Simulation summary

alpha-quartz O₂Si, Cr replacing Si
functional: DD-RSH-CAM
d_min(Cr–O), q = +2: 1.59 Å
chromium displacement from the lattice site in the +2 charge state: 0.01 Å
d_min(Cr–O), q = +1: 1.64 Å
chromium displacement from the lattice site in the +1 charge state: 0.04 Å
d_min(Cr–O), q = 0: 1.72 Å
chromium displacement from the lattice site in the 0 charge state: 0.06 Å